| Formula | Symmetry | Method | Density of states N(E) averaged over approximately E_F ± 0.2 eV [states/eV per atom] | Spin polarization near the Fermi level [%] | Largest single-site spin moment (m_max) [μ_B] |
|---|---|---|---|---|---|
| Ti3In2 | R-3m | PBEsol | 0.976 | -28.30 | 0.633 |